crystal	method	result
a Σ5(210) grain boundary in Cu with S in hole 1 and S for its roomy atom	r2SCAN (on a learned potential's structure, coarse mesh)	GB segregation energy E_seg per defect -1.44 eV
Ru grain boundary on (10-14) with interstitial hole 1 occupied by C	r²SCAN	GB segregation energy E_seg per defect -1.66 eV; grain boundary formation energy 0.87 J/m²; GB expansion e_GB 0.385 Å; GB resistance-area product (RA) 0.675 fΩ m²